First-principles data

HSE03 gives GeSiO4 [Cmmm] (+2% biaxial strain in the (001) plane, other dimensions held) a calculated smallest direct gap of 4.205 eV.
DFT-PBEsol predicts that PtKS6I [P-31c] has a formation energy of 0.05 eV per atom.
DFT (LDA) gives ordered Cd0.5Zn0.5SnO3 [R3] an elastic constant C13 of 105.8 GPa, an elastic constant C33 of 193.8 GPa, an elastic constant C44 of 32.11 GPa, a Poisson's ratio (Hill average) of 0.362, a longitudinal speed of sound in a polycrystal of 5.672 km/s and a transverse speed of sound in a polycrystal of 2.638 km/s.
DFT-r2SCAN predicts that cesium silver bismuth iodide [P4/mmm] has a density of states within about 0.2 eV of the Fermi level of 0.144 states/eV per atom.